Ga3AlN2As2 (Cm, no. 8) (using the Ga3AlN2P2 cell parameters) was studied in r²SCAN, where its average nearest-neighbor distance equals 2.050 Å and its mean bond length between the As site and its 4 nearest neighbours equals 2.325 Å. Ba2Ca2SiGeSe8 (Pm, no. 6) (using the Ba2Ca2SiGeS8 cell parameters) was studied in HSE06, where its average nearest-neighbor distance equals 2.477 Å and its average Se-site bond length (first coordination sphere) equals 2.276 Å.